Ba4ZnIn3 [P4/mmm] was studied in r²SCAN, where its width of hyperbolic range equals 0.00 eV and its mean interband ε2 from 800 to 2500 nm equals 26.
Within r²SCAN, YMg2Ag intermetallic [Cmcm] is found to have a width of hyperbolic range of 0.00 eV and a mean interband ε2 from 800 to 2500 nm of 41.
Within r²SCAN+rVV10, As3In4S [I-42m] is found to have a width of hyperbolic range of 0.00 eV and a mean interband ε2 from 800 to 2500 nm of 2.3.
Ca2Ag2Ga3 intermetallic [C2/m] was studied in r²SCAN, where its width of hyperbolic range equals 0.00 eV and its mean interband ε2 from 800 to 2500 nm equals 42.
Within r²SCAN, LaAl4 intermetallic [Imma] is found to have a width of hyperbolic range of 0.00 eV and a mean interband ε2 from 800 to 2500 nm of 55.
Within r²SCAN, the yttrium palladium silicide YPdSi2 [Cmcm] is found to have a width of hyperbolic range of 0.00 eV and a mean interband ε2 from 800 to 2500 nm of 27.
Within r²SCAN, MgZr4Pd intermetallic [P4/mmm] is found to have a width of hyperbolic range of 0.00 eV and a mean interband ε2 from 800 to 2500 nm of 40.
CuS2Sc6Se3 [C2/m] was studied in r²SCAN, where its width of hyperbolic range equals 0.00 eV and its mean interband ε2 from 800 to 2500 nm equals 27.
Within r²SCAN, Mg2Pd3In2 intermetallic [R-3m] is found to have a width of hyperbolic range of 0.00 eV and a mean interband ε2 from 800 to 2500 nm of 39.
Within r²SCAN, NiPtGa intermetallic [Pnma] is found to have a width of hyperbolic range of 0.00 eV and a mean interband ε2 from 800 to 2500 nm of 39.
Ni2Ga [C2/m] was studied in r²SCAN, where its width of hyperbolic range equals 0.00 eV and its mean interband ε2 from 800 to 2500 nm equals 38.
Within r²SCAN, Sr2MgRhZn6 intermetallic [R-3m] is found to have a width of hyperbolic range of 0.00 eV and a mean interband ε2 from 800 to 2500 nm of 51.
Ba2Au4SnBi3 intermetallic [P-4m2] was studied in r²SCAN+rVV10, where its width of hyperbolic range equals 0.00 eV and its mean interband ε2 from 800 to 2500 nm equals 26.
Within r²SCAN+U, the nickel rhodium oxide NiRhO2 [R-3m] is found to have a width of hyperbolic range of 0.09 eV and a mean interband ε2 from 800 to 2500 nm of 22.
Within r²SCAN, the barium iridium platinum antimonide Ba2Ir3PtSb4 [P-4m2] is found to have a width of hyperbolic range of 0.00 eV and a mean interband ε2 from 800 to 2500 nm of 31.
Within r²SCAN, Sr2Ir5Ge4 [Fmmm] is found to have a width of hyperbolic range of 0.00 eV and a mean interband ε2 from 800 to 2500 nm of 31.